Computed values

r2SCAN meta-GGA gives Ba2HfZrO6 (Fm-3m, cubic) an energy above the convex hull of 0.0 meV atom⁻¹, a cohesive energy E_c of 6.94 eV per atom, a density ρ of 7.22 g cm⁻³ and a DFT+SOC formation energy of -3.624 eV per atom.

r2SCAN+U gives SnV3O8 (P1, triclinic) (remark: without LO-TO splitting) a highest-frequency Γ mode without LO–TO splitting of 797 cm⁻¹.